First-principles data

- ZnCuS2 in P3m1: PET-OMat-S (machine-learned potential) lowest optical phonon frequency at Γ (imaginary shown as negative) 66.74 1/cm
- BiSbSTe2 in R3m: PET-MAD-S 1.6+D3(BJ) (machine-learned potential) lowest optical phonon frequency at Γ (imaginary shown as negative) 44.99 1/cm